We ran DFT (r2SCAN) on KAg2PtF8 (potassium silver platinum fluoride) [P-1, no. 2] and found that its cell volume per atom is 14.8 Å³/atom. We ran r2SCAN+rVV10 on C14H11FN2OS [P-1] and found that its cell volume per atom is 10.5 Å³/atom. We ran DFT (r2SCAN) on Sr8RhAu2 intermetallic [C2/m, no. 12] and found that its cell volume per atom is 41.2 Å³/atom. When Zn2Cr2O7 (zinc chromium oxide) [C2/c, no. 15] is calculated with r2SCAN+U, the cell volume per atom is 12.6 Å³/atom. When ZrAuGa [P63mc] is calculated with DFT (r2SCAN), the cell volume per atom is 18.6 Å³/atom. When VHBr4 [C2/c, no. 15] is calculated with r2SCAN+U+rVV10, the cell volume per atom is 28.7 Å³/atom. We ran r2SCAN+U+rVV10 on MnNpBr6 (manganese neptunium bromide) [R-3, no. 148] and found that its cell volume per atom is 30.3 Å³/atom. When C12H13N5O5 [P2_1, no. 4] is calculated with r2SCAN+rVV10, the cell volume per atom is 8.9 Å³/atom.